Simulation summary

crystal & system & method & remark & result \\
\hline
gaseous O2 & name: oxygen & r2SCAN-D4//ωB97X-D3(BJ) & not checked against measurements & vertical ionization energy 12.79 eV; anion vertical detachment energy 0.60 eV \\
gaseous LaS & name: lanthanum monosulfide & r2SCAN-D4//ωB97X-D3(BJ) & not checked against measurements & vertical ionization energy 5.56 eV; adiabatic ionization energy 5.52 eV; vertical electron affinity 1.06 eV; adiabatic electron affinity 1.08 eV; anion vertical detachment energy 1.09 eV \\
gaseous Fe(NO)2 & name: dinitrosyliron & CCSD(T)//ωB97X-D3(BJ) & not checked against measurements; not a one-electron transition, so may not be a spectrum's first strong band & vertical ionization energy 8.99 eV \\
gaseous AuCl(N2) & name: chloro(dinitrogen)gold & B2GP-PLYP-D3(BJ)//ωB97X-D3(BJ) & not checked against measurements & vertical ionization energy 10.16 eV; adiabatic ionization energy 10.16 eV; vertical electron affinity 0.02 eV; adiabatic electron affinity (the anion is in loosely held pieces) 0.93 eV; anion vertical detachment energy (the anion is in loosely held pieces) 2.42 eV \\
gaseous MoO2Cl2(NHMe2) & name: dichloro(dimethylamine)dioxomolybdenum & r2SCAN-D4//ωB97X-D3(BJ) & not checked against measurements & vertical ionization energy 10.16 eV; adiabatic ionization energy (the cation is in loosely held pieces) 8.27 eV; vertical electron affinity 1.36 eV; adiabatic electron affinity 2.00 eV; anion vertical detachment energy 2.24 eV \\
gaseous GeBr4 & name: germanium tetrabromide & PBE0-D3(BJ)//ωB97X-D3(BJ) & - & vertical ionization energy 10.40 eV \\
gaseous CH3CHFCH3 & name: 2-fluoropropane & CCSD(T)//ωB97X-D3(BJ) & - & vertical ionization energy 12.17 eV; adiabatic ionization energy 10.95 eV \\
gaseous Ga(C5Me5) & name: (pentamethylcyclopentadienyl)gallium & r2SCAN-D4//ωB97X-D3(BJ) & not checked against measurements & vertical ionization energy 7.56 eV \\